Simulation summary

## InGaN2 in #156, -2% [11-20] uniaxial strain
DFT-PBEsol results
a-axis lattice constant: 3.355 Å
lattice parameter c: 5.521 Å
density: 6.649 g/cm3
average nearest-neighbour interatomic distance: 1.986 Å
minimum first-shell distance around In: 2.097 Å
largest In–ligand distance in the first coordination shell: 2.168 Å

## TaWS3Te in #156
DFT-r2SCAN results
near-Fermi-level density of states (DOS, window half-width ≈ 0.2 eV): 0.410 states/eV per atom

## GaBAsP in #160, +1.5% [1-100] uniaxial strain
r²SCAN+rVV10 results
mean transverse normal strain: -0.258 %

## GeSiSb2 in #160
optB88-vdW results
calculated band gap Eg: 0.00 eV

## rutile TiO2 in P42/mnm
GW (G0W0 from PBE) results
calculated minimum direct band gap: 3.118 eV
lab value: smallest direct gap 3.2 eV (rutile)

## TlCrTe2 in P4/mmm
DFT-PBEsol results
remark: doubtful
formation energy: 0.31 eV per atom

## Sr6N2BiP in Fm-3m
DFT-PBE results
B0: 46 GPa

## Pb2SnTiO6 in #123
DFT-r2SCAN results
remark: doubtful: it includes the strain energy of another functional's geometry
formation energy: -2.07 eV per atom